PBE predicts that TaW₂N₃ [P6̄m2] (remark: doubtful: it includes the strain energy of another functional's geometry) has a ΔE_f of -0.41 eV per atom.

PBEsol predicts that PbSrNa₂S₄ [I4̄2m] has a ΔE_f of -1.00 eV per atom.

PET-OMat-S (machine-learned potential) gives Ga₂TlSb₃ [I4̄m2] a ΔE_f of -0.03 eV per atom.

LDA predicts that Sn₃Cu₆Ag₆Sb [Pmm2] (remark: doubtful: it includes the strain energy of another functional's geometry) has a ΔE_f of 0.10 eV per atom.

rev-vdW-DF2 gives tetragonal Ruddlesden-Popper Hf₂Sr₃O₇ [I4/mmm] (remark: doubtful: it includes the strain energy of another functional's geometry) a ΔE_f of -3.51 eV per atom.

PET-OMat-S+D3(BJ) (machine-learned potential) predicts that ZnHg₂S₃ [I4̄m2] has a ΔE_f of -0.40 eV per atom.

PET-MAD-S 1.6 (machine-learned potential) predicts that Li₃Ge [Fm3̄m] has a ΔE_f of -0.35 eV per atom.

PBE predicts that ZnCd₄Te₅ [Imm2] has a ΔE_f of -0.46 eV per atom.